Calculated properties

bare α-quartz SiO2(0001), closed by siloxane bridges, gain peak (mostly the antisymmetric deformation of CH3 bonded to Si) in the infrared difference spectrum (after less before, reacting groups only, field normal to the surface, 20 cm-1 line width) of the step SiMe3(NMe2) → SiMe3* + NMe2*, supercell cross-section 1.4 nm²
functional: r²SCAN+rVV10
remark: such values missed their lab check in r2SCAN+rVV10; the product may have lower forms
wave number (harmonic): 1455 cm^-1

GaAs, (Si(Ga)–As(Ga)) defect complex, charge +1, Cs symmetry, local vibrational mode: the 2nd highest of 3
functional: r²SCAN
remark: the cell may be too small
wave number within the harmonic approximation: 375 cm^-1
harmonic mode frequency ω (64-site supercell, Brillouin zone sampled at one point): 381 cm^-1
harmonic wavenumber for ²⁸Si → ³⁰Si isotopic substitution at the Si atom of the defect: 365 cm^-1

NH2/NH-terminated β-Si3N4(0001) (6.0 NH2 nm⁻², 6.0 NH nm⁻²), band of the Ru-C stretch of CH bonded to two C and Ru (2 modes per cell) at the reacting site after the step N-H* + RuCp2 → N-Ru(C5H5)* + CpH, supercell cross-section 1.5 nm²
functional: r²SCAN+rVV10
remark: such values missed their lab check in r2SCAN+rVV10; the product may have lower forms; less sure, as it couples to atoms that were held
harmonic band position averaged over modes with intensities as weights: 452 cm^-1
harmonic vibrational frequency upon H-to-D isotopic substitution: 428 cm^-1

rutile SnO2 (space group P42/mnm), N on O's site next to interstitial H, charge 0, Cs symmetry, local vibrational mode: the 3rd highest of 4, a bend or wag of H across its bond to N
functional: PBEsol at r²SCAN's lattice
wave number within the harmonic approximation: 932 cm^-1

hydroxylated (-111) surface of monoclinic HfO2 with 2.3 terminal OH/nm² and 2.3 bridging OH/nm², band of the rock of CH3 bonded to C (mixed with the rock of CH2 bonded to two C; twist of CH2 bonded to two C; one mode per cell) at the reacting site after the step O-H* + Ru(EtCp)(dmpd) → O-Ru(EtCp)* + Hdmpd (dmpd = 2,4-dimethylpentadienyl), supercell cross-section 1.3 nm²
functional: r²SCAN+rVV10
remark: such values missed their lab check in r2SCAN+rVV10; the product may have lower forms
wave number (harmonic): 1104 cm^-1

InGaZnO4 (amorphous, surface OH: 6.9 nm⁻²), band of the O-H stretch of hydrogen-bonded OH bonded to two Zn (one mode per cell) at the reacting site after the step O-H* + AlMe3 → O-AlMe2* + CH4, supercell cross-section 1.2 nm²
functional: GGA-PBEsol
remark: such values missed their lab check in r2SCAN+rVV10; one small patch, and a learned potential made the glass; the product may have lower forms
wave number (harmonic): 3307 cm^-1

cubic Y2O3 (space group Ia-3), N on O's site next to Si on Y's site, charge +2, C1 symmetry, local vibrational mode: the 2nd highest of 5
functional: HSE06 at r²SCAN's lattice
remark: its lab check passed, but had no case like this
wave number within the harmonic approximation: 820 cm^-1

bare InP(110) surface with no adsorbates, gain peak (mostly the symmetric C-H stretch of CH3 bonded to Si) in the infrared difference spectrum (after less before, reacting groups only, field normal to the surface, 20 cm-1 line width) of the step SiMe3(NMe2) → SiMe3* + NMe2*, supercell cross-section 1.5 nm²
functional: r²SCAN+rVV10
remark: the product may have lower forms
wave number (harmonic): 3008 cm^-1